Computed values

Calculations on YMgPt2Sb2 (space group P-4m2) with r2SCAN meta-GGA yield a longitudinal sound velocity vl (polycrystalline) of 4.269 km/s, an aggregate shear-wave velocity VS of 2.256 km/s and a Debye temperature ΘD from the average sound velocity of 266.2 K.
Calculations on MgCd3S2Se2 (space group R3m) with PET-OMat-S (machine-learned potential) yield a lowest zone-center optical phonon frequency (negative if imaginary) of 41.34 1/cm.